ScInPbBr6 [P312] by WC → formation energy -1.53 eV per atom
YCo2NiGa4 [R-3m] by PBEsol → formation energy -0.44 eV per atom
Au2Cu3 [Fdd2] by SOGGA → formation energy -0.01 eV per atom
Ni2CoAgIn2 [Amm2] by MACE-MPA-0 (machine-learned potential) → formation energy 0.15 eV per atom
Co4AgRu5 [P4/mmm] by rev-vdW-DF2 (remark: doubtful: it includes the strain energy of another functional's geometry) → formation energy 0.25 eV per atom
Mn5Si2 [C2/m] by PBEsol → formation energy -0.37 eV per atom
TaRh3 [P63/mmc] by HSE06 → formation energy -0.76 eV per atom
CdSnBi2 [Fm-3m] by MS-PBEl → formation energy 0.10 eV per atom
CoCu2Al4 [R-3m] by HSE06 (remark: doubtful) → formation energy -0.15 eV per atom
SnSi7C3Ge5 [R3m] by SCAN+rVV10 (remark: doubtful: it includes the strain energy of another functional's geometry) → formation energy 0.34 eV per atom
Sr4PbO5 [I4/mmm] by LAK (remark: doubtful: it includes the strain energy of another functional's geometry) → formation energy -2.67 eV per atom
Ta2NbAl5 [I4/mmm] by TM → formation energy -0.30 eV per atom